Calculated properties

compound, system, method, remark, (+4/+3) charge transition level above the VBM of amorphous La2O3 [eV], (+2/+1) charge transition level above the VBM of amorphous La2O3 [eV]
O-deficient site (V_O) with added S close to the a-La2O3/a-SiO2 interface, "in the amorphous La2O3, 1.8 Å away from interface 1", r²SCAN, one site in one model; a metastable level in HSE06; the defect moves or rebonds away from this site; includes a wider rearrangement of the stack; an unsure charge correction; its depth differs with its charge; the same calculation in HSE06 missed its lab check, 2.40, 2.43